Calculated properties

Compound & Space group & Case & Method & Conduction band minimum below the vacuum level [eV] \\
\hline
As1 Cd2 Cl1(11$\bar{2}$0) surface & P3m1 & t$_{film}$ = 9.0 Å & PW91 & 4.4 \\